Computed values

Compound; System; Functional; Remark; Result
β-ZrF4 (100) surface; ligand transfer F* + SiHCl(CH3)2 → Cl* + SiHF(CH3)2, which hands Cl to a top Zr atom (originally bonded to 6 F), lateral cell area of 1.54 nm²; ωB97M-V//r²SCAN+rVV10; not checked against measurements; "most strongly bound state energy found, relative to the isolated reactants -1.28 eV; ΔE_r from the lowest-energy bound state found to the separated products 1.17 eV"
fluorine-passivated β-Ga2O3(010) with 11.6 fluorine atoms per nm²; "ligand transfer F* + AlCl(CH3)2 → CH3* + AlFCl(CH3), which hands CH3 to a top Ga atom (originally bonded to 3 F and 2 O; already with 1 CH3 in place of as many F), lateral cell area of 1.37 nm²"; HSE06-D3(BJ)//r²SCAN+rVV10; "not checked against measurements; the surface is metastable, as it has a lower form"; most strongly bound state energy found, relative to the isolated reactants -3.29 eV
MgF2 (110); ligand transfer F* + Sn(acac)2 → acac* + SnF(acac), which hands acac to a top Mg atom (originally bonded to 5 F), lateral cell area of 1.58 nm²; ωB97M-V//r²SCAN+rVV10; not checked against measurements; "most strongly bound state energy found, relative to the isolated reactants -2.88 eV; ΔE_r from the lowest-energy bound state found to the separated products 2.28 eV"